{"compound": "monoclinic GdScCl6", "space_group": "C2", "method": "r2SCAN+rVV10", "volume per atom [Å3/atom]": 28.2}
{"compound": "Ti4IrIn", "space_group": "C2/m", "method": "DFT-r2SCAN", "volume per atom [Å3/atom]": 16.8}
{"compound": "tetragonal Zr3Co2Pd", "space_group": "P4/mmm", "method": "DFT-r2SCAN", "volume per atom [Å3/atom]": 17.2}
{"compound": "NaAgTeSe3", "space_group": "P21/m", "method": "r2SCAN+rVV10", "volume per atom [Å3/atom]": 26.0}
{"compound": "tetragonal Tl2PdI4", "space_group": "P4/mmm", "method": "r2SCAN+rVV10", "volume per atom [Å3/atom]": 39.5}
{"compound": "tetragonal MnPd6Te", "space_group": "P4/mmm", "method": "DFT-r2SCAN", "volume per atom [Å3/atom]": 15.8}
{"compound": "ZrPt9In2", "space_group": "P4/mmm", "method": "DFT-r2SCAN", "volume per atom [Å3/atom]": 16.2}
{"compound": "tetragonal Hf4Se", "space_group": "I-42d", "method": "DFT-r2SCAN", "volume per atom [Å3/atom]": 21.2}